Simulation summary

When Al_Ga⁰ in AlGaAu (space group I-4m2) (24-atom simulation cell, +4.5% equibiaxial strain parallel to (001)) is calculated with rev-vdW-DF2, the density of states within about 0.4 eV of the Fermi level is 0.298 states/eV per atom. When Pt_Ag (site 1 of 2) in 4H-Ag (space group P63/mmc) (25% Pt doping) is calculated with DFT (LDA), the density of states within about 0.4 eV of the Fermi level is 0.354 states/eV per atom. When PdSe (space group P-3m1) is calculated with DFT-PBE, the density of states within about 0.4 eV of the Fermi level is 0.535 states/eV per atom. When BaSn5 (space group P6/mmm) is calculated with AM05, the density of states within about 0.4 eV of the Fermi level is 0.488 states/eV per atom. When Cu4WTi (space group F-43m) is calculated with DFT-PBEsol, the density of states within about 0.4 eV of the Fermi level is 1.183 states/eV per atom, the spin polarisation near the Fermi level is -7.88 % and the largest spin moment on one atom is 0.469 μB. When Ti3Mo3Al11Ga (space group Cm) (middle pair) is calculated with DFT-r2SCAN (remark: doubtful: the cells may differ in a second way, such as a distortion that only some of them made, so their differences needn't come from the stated change), the density of states within about 0.4 eV of the Fermi level is 0.552 states/eV per atom. We ran DFT-PBE on Ni_Co⁰ in NiCoSi4 (space group R-3m) (24-atom simulation cell) and found that its density of states within about 0.4 eV of the Fermi level is 0.171 states/eV per atom. When Zr substituting for Nb in ScTaNb2Re2 (space group Imm2) (25% Zr) is calculated with DFT-r2SCAN, the density of states within about 0.4 eV of the Fermi level is 0.532 states/eV per atom. We ran DFT-r2SCAN on TaWC2 (space group P-6) and found that its density of states within about 0.4 eV of the Fermi level is 0.316 states/eV per atom. We ran DFT-PBEsol on BaCaTiNbO6 (space group Pmmm) and found that its density of states within about 0.4 eV of the Fermi level is 0.206 states/eV per atom. When Pd2Ga (space group Pnma) is calculated with r²SCAN+rVV10, the density of states within about 0.4 eV of the Fermi level is 0.361 states/eV per atom. When Ge_Al in Al12W (space group Im-3) (1/24 substitution) is calculated with rSCAN, the density of states within about 0.4 eV of the Fermi level is 0.287 states/eV per atom. We ran DFT-r2SCAN on V_Ge⁰ (next to 3 Ge and 1 Si) in Ge2SiC (space group P3m1) (32-atom simulation cell) and found that its density of states within about 0.4 eV of the Fermi level is 0.136 states/eV per atom. We ran PW91 on Hf_Nb in Al2Ru4NbTi (space group R-3m) (1/4 substitution) (remark: doubtful) and found that its density of states within about 0.4 eV of the Fermi level is 0.543 states/eV per atom. We ran DFT-r2SCAN on Nb2VN3 (space group P-62m) and found that its density of states within about 0.4 eV of the Fermi level is 0.129 states/eV per atom. We ran DFT-PBEsol on Zn_Pd in Cu3Pd (space group R-3m) (25% Zn-doped, under -1% (111) epitaxial strain) and found that its density of states within about 0.4 eV of the Fermi level is 0.291 states/eV per atom. We ran DFT (LDA) on Te_Se⁰ in PtSeTe (space group P3m1) (27-atom simulation cell) (remark: doubtful) and found that its density of states within about 0.4 eV of the Fermi level is 0.340 states/eV per atom. We ran DFT-PBE on Sn2Ge5Si (space group P3m1) and found that its density of states within about 0.4 eV of the Fermi level is 0.112 states/eV per atom. We ran DFT-PBEsol on O_F (1-fold site) in TiCdH3F3 (space group Pmmm) (16.7% O doping) (remark: doubtful) and found that its density of states within about 0.4 eV of the Fermi level is 0.076 states/eV per atom. When P_Si (site 1 of 3) in Pb3Sn2Si3 (space group P3m1) (8.33% P doping) is calculated with DFT (LDA), the density of states within about 0.4 eV of the Fermi level is 0.195 states/eV per atom. We ran DFT-r2SCAN on Sn_Ge (site 1 of 2) in R8 Ge (space group R-3) (12.5% Sn doping) (remark: doubtful: the cells may differ in a second way, such as a distortion that only some of them made, so their differences needn't come from the stated change) and found that its density of states within about 0.4 eV of the Fermi level is 0.202 states/eV per atom. When W_Ti in rock-salt TiN (1/16 substitution) is calculated with DFT (LDA), the density of states within about 0.4 eV of the Fermi level is 0.391 states/eV per atom. We ran DFT-PBEsol on ZrHf (space group P-3m1) and found that its density of states within about 0.4 eV of the Fermi level is 0.967 states/eV per atom and its energy of mixing from Zr and Hf in the P6/mmm structure is -1.594 meV/atom. We ran DFT-PBEsol on Sc_W in vacancy-ordered double perovskite WCs2Cl6 (space group Fm-3m) (1/4 substitution) (remark: doubtful) and found that its density of states within about 0.4 eV of the Fermi level is 0.565 states/eV per atom. We ran PBE+D3(BJ) on AuHg3O2 (space group Pmma) and found that its density of states within about 0.4 eV of the Fermi level is 0.337 states/eV per atom. We ran DFT (LDA) on MgAl2 (space group P-3m1) (remark: doubtful) and found that its density of states within about 0.4 eV of the Fermi level is 0.372 states/eV per atom. We ran DFT-PBEsol on H_i⁰ in beta-ZrSi (space group Cmcm) (24-atom simulation cell) (remark: doubtful: the average over energy may be far from the value at the Fermi level itself, and can even change the other way) and found that its density of states within about 0.4 eV of the Fermi level is 0.341 states/eV per atom. When NiMoP2 (space group P63/mmc) is calculated with DFT-r2SCAN, the density of states within about 0.4 eV of the Fermi level is 0.293 states/eV per atom. When a neutral N vacancy (next to 6 W) in W3MoN4 (space group Cm) (24-atom cell) is calculated with DFT-PBE, the density of states within about 0.4 eV of the Fermi level is 0.448 states/eV per atom. We ran DFT (LDA) on Au substituting for Cu (next to 2 Al, 6 Cu and 4 Ni) in NiCu2Al (space group P2/m) (under +3.6% of biaxial strain in the (010) plane (on the ordered crystal's own axes), 25% Au) and found that its density of states within about 0.4 eV of the Fermi level is 0.449 states/eV per atom. When Fe substituting for Co (next to 6 Si and 2 Zr) in Zr3Co2Ni2Si5 (space group Pmm2) (1 in 4) is calculated with RPBE (remark: doubtful: the average over energy may be far from the value at the Fermi level itself, and can even change the other way), the density of states within about 0.4 eV of the Fermi level is 0.396 states/eV per atom. We ran DFT-r2SCAN on V_Si⁰ (site 2 of 2) in PtIrHf2Si2 (space group Pmc21) (24-atom simulation cell) and found that its density of states within about 0.4 eV of the Fermi level is 0.449 states/eV per atom.